Calculated properties

YMg$_{3}$Pt$_{4}$Sb$_{4}$ (P$\bar{4}$3m) was studied in TPSS (remark: doubtful), where its near-Fermi-level density of states (DOS, window half-width ≈ 0.4 eV) equals 0.357 states/eV per atom. Within HSE06, Mn$_{3}$GaN (P4/mmm) (remark: not the ground state) is found to have a near-Fermi-level density of states (DOS, window half-width ≈ 0.4 eV) of 0.326 states/eV per atom and a largest local spin magnetic moment μ$_{spin}$ of 3.859 μ_B. As measured, Mn3GaN (cubic, Pm-3m) has an ordered moment of 2.34 μB (for Mn, 4.2 K). B$_{6}$N$_{5}$Sb (Pmm2) was studied in GGA-PBEsol, where its near-Fermi-level density of states (DOS, window half-width ≈ 0.4 eV) equals 0.108 states/eV per atom. LaNiSi (Fdd2) was studied in SCAN+rVV10, where its near-Fermi-level density of states (DOS, window half-width ≈ 0.4 eV) equals 0.718 states/eV per atom. Ag$_{4}$O$_{3}$ (I4$_{1}$/amd) was studied in N12, where its near-Fermi-level density of states (DOS, window half-width ≈ 0.4 eV) equals 0.430 states/eV per atom. Within rev-vdW-DF2, Nb$_{2}$Ag (P4/nmm) is found to have a near-Fermi-level density of states (DOS, window half-width ≈ 0.4 eV) of 0.875 states/eV per atom. Within HSEsol, Pd$_{9}$AlIn$_{2}$ (Immm) is found to have a near-Fermi-level density of states (DOS, window half-width ≈ 0.4 eV) of 0.276 states/eV per atom. Ca3MgAg2 (P4/mmm) was studied in r2SCAN+SOC, where its near-Fermi-level density of states (DOS, window half-width ≈ 0.4 eV) equals 0.694 states/eV per atom.